- FrPd2F5 (No. 74): r²SCAN me* 4.60 m_0
- USiSe (No. 139): r²SCAN density of states at the Fermi level 0.71 per eV per atom
- AsPO5 (No. 19): r²SCAN band gap Eg neglecting spin-orbit coupling (r2SCAN) 3.26 eV
- SrMg2Sn2 (No. 139): r²SCAN modulus of rigidity (G) 23.6 GPa, Young's modulus of elasticity 59.7 GPa, Poisson's ratio 0.27, calculated density 4.41 g cm⁻³, bulk modulus of elasticity 42.4 GPa, universal anisotropy index A^U 0.36
- SrPd3Al2 (No. 63): r²SCAN ε2^inter(0.5 eV) 71, ε2^inter(0.75 eV) 47, ε2^inter(1 eV) 37, ε2^inter(1.25 eV) 37, ε2^inter(1.5 eV) 29, ε2^inter(2 eV) 12
- Hf2AlGe (P21/m): r²SCAN unscreened plasma energy of the conduction electrons 3.89 eV, minimum principal-axis bare plasma energy ħω_p,min 2.95 eV, energy of the lowest-lying plasmon 17.64 eV, percentage of solar radiation absorbed by an opaque slab 49 %, visible light transmittance of a 10 nm film 25 %, width of the hyperbolic frequency range 0.00 eV
- CuNiF4 (No. 7): r2SCAN+U C46 8.7 GPa
- BaPdPt2Ga4 (No. 166): r²SCAN maximum ρλ over the transport axes 63.4 ×10⁻¹⁶ Ω m²